Simulation summary

r2SCAN predicts that Sr2LaPt4Ga3 in P-4m2 has a D(E_F) of 0.65 per eV per atom.